ScF3(100) at its fivefold site, reaction Sc* + 3 F* + N2H4(g) → Sc vacancy + ScF3(N2H4)(g) at a top Sc atom (originally bonded to 5 F), 1.62 nm² cell by RPBE//r2SCAN+rVV10 (remark: not checked against measurements; includes a rearrangement of the surface; the vacancy's form may be peculiar to r2SCAN+rVV10) → overall reaction energy per atom removed 3.45 eV
periodic bulk crystal of LaCl3 (P63/m), etch reaction LaCl3(s) + N2H4(g) → LaCl3(N2H4)(g) by HSE06-D3(BJ)//r2SCAN+rVV10 (remark: only r2SCAN+rVV10 has a lab check's verdict) → overall reaction energy per atom removed 2.37 eV
Co(0001) carrying one adatom, reaction Co* + Hhfac(g) → Co(hfac)(g) + 0.5 H2(g) at the added Co atom (originally bonded to 3 Co), in-plane supercell area: 1.31 nm2 by RPBE//r2SCAN+rVV10 (remark: not checked against measurements) → overall reaction energy per atom removed 1.54 eV
periodic bulk crystal of GaF3 (R-3c), etch reaction GaF3(s) + Hdmae(g) → GaF2(dmae)(g) + HF(g) (dmae = 2-dimethylaminoethoxide) by ωB97M-V//r2SCAN+rVV10 (remark: only r2SCAN+rVV10 has a lab check's verdict) → overall reaction energy per atom removed 1.69 eV